Formula  Symmetry  Theory  Remark  Mixing energy relative to Cs₄AsI and Cs₄PI in the R-3m structure [meV atom⁻¹]
Cs8AsPI2  C2/m  mBEEF  doubtful: it includes the strain energy of another functional's geometry  0.177